* HfMn (#221): DFT-r2SCAN E_form 0.00 eV atom⁻¹
* (100) Ti7Ru3Pt6N3 surface (#221): DFT-r2SCAN surface energy σ 2.25 J/m2
* BeInAl2AsSe4 (#1): r2SCAN+rVV10 magnetization M 0.00 Bohr magnetons per atom
* RbAgHfSeS2 (#11): DFT-r2SCAN elastic shear modulus 19 GPa, elastic modulus 48 GPa
* CoPd (#166): DFT-r2SCAN cell volume per atom 13.1 Å^3/atom
* Y2ScIrS6 (#14): DFT-r2SCAN elastic shear modulus 45 GPa, elastic modulus 116 GPa
* KBaVO3(SeO3) (#57): DFT-HSE06 calculated electronic band gap 3.20 eV
* Hf3Pt2CuInSn2 (#44): DFT-r2SCAN crystal density 11.91 g/cm³, decomposition energy ΔEd (compound minus competing phases) 18 meV/atom, crystal binding energy relative to isolated atoms 5.60 eV atom⁻¹